First-principles data

We ran DFT-r2SCAN on HfTiV₄ in F-43m, cubic and found that its 400–700 nm absorption cross section per volume of a sphere in water in the small-particle limit is 11 μm²/μm³ and its 700–1350 nm absorption cross section per volume of a sphere in water in the small-particle limit is 3.9 μm²/μm³.
When La₃Ni₄Zn₇ in C2/m, monoclinic is calculated with DFT-r2SCAN, the 400–700 nm absorption cross section per volume of a sphere in water in the small-particle limit is 16 μm²/μm³ and the 700–1350 nm absorption cross section per volume of a sphere in water in the small-particle limit is 4.7 μm²/μm³.
When Ca₃In₂Si₄ in C2/m, monoclinic is calculated with DFT-r2SCAN, the 400–700 nm absorption cross section per volume of a sphere in water in the small-particle limit is 9.8 μm²/μm³ and the 700–1350 nm absorption cross section per volume of a sphere in water in the small-particle limit is 3.1 μm²/μm³.
When Sr₂CuZn₃ in Fmmm, orthorhombic is calculated with DFT-r2SCAN, the 400–700 nm absorption cross section per volume of a sphere in water in the small-particle limit is 30 μm²/μm³ and the 700–1350 nm absorption cross section per volume of a sphere in water in the small-particle limit is 7.1 μm²/μm³.
We ran DFT-r2SCAN on LaMg₄Cu in Pmma, orthorhombic and found that its 400–700 nm absorption cross section per volume of a sphere in water in the small-particle limit is 20 μm²/μm³ and its 700–1350 nm absorption cross section per volume of a sphere in water in the small-particle limit is 3.9 μm²/μm³.
When Sc₆Zn₅Sn in Cmmm, orthorhombic is calculated with DFT-r2SCAN, the 400–700 nm absorption cross section per volume of a sphere in water in the small-particle limit is 16 μm²/μm³ and the 700–1350 nm absorption cross section per volume of a sphere in water in the small-particle limit is 4.1 μm²/μm³.
When La12SnSi6 in Im-3 is calculated with DFT-r2SCAN, the 400–700 nm absorption cross section per volume of a sphere in water in the small-particle limit is 18 μm²/μm³ and the 700–1350 nm absorption cross section per volume of a sphere in water in the small-particle limit is 4.6 μm²/μm³.
When SrRh₂Cu in R3m, rhombohedral is calculated with DFT-r2SCAN, the 400–700 nm absorption cross section per volume of a sphere in water in the small-particle limit is 12 μm²/μm³ and the 700–1350 nm absorption cross section per volume of a sphere in water in the small-particle limit is 4.4 μm²/μm³.
When ScNi2Ag in P4/mmm is calculated with DFT-r2SCAN, the 400–700 nm absorption cross section per volume of a sphere in water in the small-particle limit is 11 μm²/μm³ and the 700–1350 nm absorption cross section per volume of a sphere in water in the small-particle limit is 2.3 μm²/μm³.
We ran DFT-r2SCAN on La₃RhIrPdSn₃ in P-6, hexagonal and found that its 400–700 nm absorption cross section per volume of a sphere in water in the small-particle limit is 13 μm²/μm³ and its 700–1350 nm absorption cross section per volume of a sphere in water in the small-particle limit is 4.3 μm²/μm³.
When Ni6Cu5Ge in Immm is calculated with DFT-r2SCAN, the 400–700 nm absorption cross section per volume of a sphere in water in the small-particle limit is 19 μm²/μm³ and the 700–1350 nm absorption cross section per volume of a sphere in water in the small-particle limit is 4.4 μm²/μm³.
When SrPd₂SnP in P4/nmm, tetragonal is calculated with DFT-r2SCAN, the 400–700 nm absorption cross section per volume of a sphere in water in the small-particle limit is 33 μm²/μm³ and the 700–1350 nm absorption cross section per volume of a sphere in water in the small-particle limit is 6.2 μm²/μm³.